Simulation summary

compound; space group; case; theory; DOS within ~0.2 eV of E_F [states/eV per atom]
tetragonal V5Se2; I4/mmm; shear strain of +1.5% between the [100] and [001] directions; HSE06+D3(BJ); 0.582